Computed values

Compound & Symmetry & Functional & Result & experimental value \\
\hline
CuHMoNaO5 & Pnma & a test of r²SCAN's magnetic order (no splitting calculated) & average altermagnetic spin splitting (HSE06) 0.000 eV & - \\
AlAsCaS & P3m1 & HSE & calculated lowest direct bandgap 2.89 eV & - \\
CsS2Y & R3m & HSE & calculated band gap 3.26 eV & - \\
LaIrI & P-3m1 & r²SCAN+rVV10 & calculated band gap 0.00 eV & - \\
FeGa2MnNi4 & P4/mmm & r²SCAN & atomic volume 11.8 Å³ per atom & - \\
CsPbLuF6 & P21 & GGA-PBE & D_calc 6.00 g/cm3; cohesive energy per atom 4.82 eV/atom & - \\
ilmenite sodium bismuthate & R-3 & r²SCAN & G 31.7 GPa; Young's modulus E 82 GPa & - \\
barium fluoride & P31m & GGA-PBE & calculated band gap 6.26 eV & BaF2 (Fm-3m): band gap 10.5 eV \\
NaScSe2 & R-3m & r²SCAN+rVV10 & atomic volume 22.6 Å³ per atom & - \\
RbAl3F10 & P4/mbm & r²SCAN & calculated lowest direct bandgap 8.55 eV & - \\
vanadium tetraphosphide & C2/c & r²SCAN & atomic volume 16.6 Å³ per atom & - \\
CeMg4As4 & C2/m & GGA-PBE & D_calc 3.95 g/cm3; formation energy with respect to competing phases 84 meV per atom; cohesive energy per atom 3.18 eV/atom & - \\
CGdOs2P & Cmcm & r²SCAN & D_calc 12.92 g/cm3; formation energy with respect to competing phases 152 meV per atom; cohesive energy per atom 6.82 eV/atom; DOS at EF 0.32 per eV per atom & - \\
Rb2CuMo2Br9 & R3m & r²SCAN & magnetic moment 0.00 Bohr magnetons per atom & - \\
ordered Hg0.5Cd0.5O & C2/m & r²SCAN & D_calc 8.89 g/cm3; formation energy with respect to competing phases -23 meV per atom; cohesive energy per atom 2.66 eV/atom & - \\
CuCr2O4(SO4)2 & P21/c & r²SCAN & D_calc 3.44 g/cm3; formation energy with respect to competing phases 30 meV per atom; cohesive energy per atom 4.49 eV/atom & - \\